amorphous SiO2 with 4.1 OH per nm², C atom (in C12H33HfN4; bonded to 3 H and N; C-N 1.48 Å) of reacted Hf(NEtMe)4 (turned into C12H33HfN4 (with H from the slab, on O)), coverage 0.69 per nm² by r2SCAN ΔSCF on r2SCAN+rVV10 geometries (remark: its lab check passed, but had no case like this; one small patch, and a learned potential made the glass; the surface is metastable, as it has a lower form; other products may be lower) -> C 1s BE (vs. E<sub>vac</sub> of the adsorbate-free surface, one-point calibration to experiment) 290.65 eV
gas-phase dissociative ionization e⁻ + Mo(NtBu)2 → Mo(NtBu) + NtBu⁺ (rearranged) + 2 e⁻ by ωB97M-V//ωB97X-D3(BJ) (remark: not checked against measurements; a ground state's spin is unsure) -> thermochemical onset at 0 K 10.55 eV
layered Ruddlesden-Popper perovskite Sr<sub>2</sub>HfO<sub>4</sub>, (001) thin film, 0% in-plane biaxial strain, P42/ncm, ideal Ruddlesden-Popper setting with a ≤ b by LDA (remark: the same calculation in r2SCAN+rVV10 missed its lab check; r2SCAN+rVV10 missed a lab check of how strain shifts anatase's soft mode) -> soft-mode wavenumber along a 167 1/cm, soft-mode frequency (E ∥ b) 167 1/cm, wavenumber of the soft transverse optical phonon polarised along c 163 1/cm, a-axis soft-mode contribution normalized to the a-axis ionic dielectric constant 0.15, soft-mode fraction of the ionic dielectric constant along b 0.15, ratio of the soft-mode dielectric strength to the ionic permittivity along c 0.21
β-ZrF<sub>4</sub>(100) surface, reaction Zr(CO)2* + 4 F* → Zr vacancy + ZrF4(CO)2(g) at a top Zr atom (originally bonded to 6 F), periodic surface cell, 1.54 nm² in area by HSE06-D3(BJ)//r2SCAN+rVV10 (remark: not checked against measurements) -> ΔE<sub>des</sub> of the etch product 3.22 eV